Simulation summary

| formula | case | theory | result |
|---|---|---|---|
| Al(CH<sub>2</sub>CHCH<sub>2</sub>)(N(CH<sub>3</sub>)<sub>2</sub>) on the Al/Co-terminated CoAl(110) surface | - | rev-vdW-DF2 | shortest bond from adsorbate Al to surface Co 2.24 Å; shortest bond from adsorbate Al to surface Al 2.83 Å; shortest bond from adsorbate C to surface Co 2.07 Å; shortest bond from adsorbate C to surface Al 2.34 Å; shortest bond from adsorbate H to surface Co 1.77 Å; shortest bond from adsorbate N to surface Al 2.12 Å |
| AlH2(iPr-amd) adsorbed on Co(0001) | iPr-amd: N,N'-diisopropylacetamidinate | rev-vdW-DF2 | shortest bond from adsorbate Al to surface Co 2.30 Å; shortest bond from adsorbate N to surface Co 2.16 Å; shortest bond from adsorbate H to surface Co 1.59 Å; longest C-C bond length within the adsorbate 1.53 Å; Al-N bond length within the adsorbate 1.84 Å; longest C-N bond length within the adsorbate 1.49 Å |